{"formula": "Mg2SnS4", "sg": "Pnma", "case": "Sn on Mg's site, site 4a at 0 0 0", "xc": "r²SCAN with HSE06 band edges", "remark": "further charges may be stable", "charge-state transition level (2+/1+) referenced to the VBM [eV]": 1.53, "charge-state transition level (2+/1+) under the CBM [eV]": 1.71, "charge-state transition level (1+/0) referenced to the VBM [eV]": 1.75, "charge-state transition level (1+/0) under the CBM [eV]": 1.49}